Simulation summary

We ran LDA on monoclinic ordered Mg0.5Cd0.5Se (space group Cm) and found that its theoretical band gap is 1.38 eV.